Compound & Symmetry & Case & Method & Average volume per atom [Å3/atom] \\
\hline
Ba2ZrTiO6 & Amm2 & +3% biaxial strain in the (001) plane & PET-OMat-S (machine-learned potential) & 15.1 \\